| Crystal | System | Functional | Maximum F-Mo-F angle [deg] |
|---|---|---|---|
| gaseous Mo(vinyl)F5⁻ | doublet, anion of: pentafluoro(vinyl)molybdenum | ωB97X-D3(BJ) | 171 |